We ran PET-OMat-S (machine-learned potential) on AgPS3 (Immm) and found that its lowest Γ-point phonon frequency excluding acoustic modes (imaginary reported as negative) is -89.00 1/cm.
We ran SevenNet-l3i5+D3(BJ) (machine-learned potential) on BaAgNaSe2 (Cmme) and found that its lowest Γ-point phonon frequency excluding acoustic modes (imaginary reported as negative) is -115.7 1/cm.
When Hf2BiAs (R-3m) is calculated with PET-MAD-S 1.6 (machine-learned potential), the lowest Γ-point phonon frequency excluding acoustic modes (imaginary reported as negative) is 93.44 1/cm.
When Hg2Cd3S3Se2 (R3m) is calculated with PET-OMat-S (machine-learned potential), the lowest Γ-point phonon frequency excluding acoustic modes (imaginary reported as negative) is 22.07 1/cm.
We ran MACE-MPA-0 (machine-learned potential) on Sn3Ge7C6 (R3m) and found that its lowest Γ-point phonon frequency excluding acoustic modes (imaginary reported as negative) is 18.43 1/cm.
When C2N2Se (Cmce) (at 8 GPa) is calculated with r2SCAN+D3(BJ), the lowest Γ-point phonon frequency excluding acoustic modes (imaginary reported as negative) is -31.67 1/cm.
We ran PBEsol on hieratite (K2SiF6) and found that its lowest Γ-point phonon frequency excluding acoustic modes (imaginary reported as negative) is 49.85 1/cm, its ε_∞ (isotropic average) is 1.920, its mean long-wavelength refractive index is 1.385 and its birefringence (n_e − n_o) is 0.000. When K2SiF6 (Fm-3m) is measured, the refractive index is 1.34 (hieratite, at 589 nm).
We ran PET-OMat-S (machine-learned potential) on Ni7AlGe2 (I4/mmm) and found that its lowest Γ-point phonon frequency excluding acoustic modes (imaginary reported as negative) is 108.9 1/cm.